Calculations on KUF₆ [R3̄] with SevenNet-0 (machine-learned potential) (remark: without LO-TO splitting) yield a highest zone-center phonon frequency of 559 cm⁻¹.
With LDA, we obtain for beta-brass (CuZn) [Pm-3m] (-0.75% biaxial strain in the (111) plane) (remark: without LO-TO splitting) a highest zone-center phonon frequency of 249 cm⁻¹.
Calculations on USn [Pm3̄m] with GGA-PBEsol (remark: without LO-TO splitting) yield a highest zone-center phonon frequency of 132 cm⁻¹.
With rVV10, we obtain for C₆H₄S₄ [P2₁/c] (at 3 GPa) (remark: without LO-TO splitting) a highest zone-center phonon frequency of 3162 cm⁻¹.
With MACE-MPA-0 (machine-learned potential), we obtain for MnCo₂Pd₈ [C2/m] (remark: without LO-TO splitting) a highest zone-center phonon frequency of 203 cm⁻¹.
Calculations on Al₅Zn [Pmma] with GGA-PBEsol (remark: without LO-TO splitting) yield a highest zone-center phonon frequency of 325 cm⁻¹.
Calculations on RuCuAl [Imma] with PET-OMat-S (machine-learned potential) (remark: without LO-TO splitting) yield a highest zone-center phonon frequency of 540 cm⁻¹.
Calculations on Rb4IrO4 [C2/m] with MACE-MPA-0+D3(BJ) (machine-learned potential) (remark: without LO-TO splitting) yield a highest zone-center phonon frequency of 641 cm⁻¹.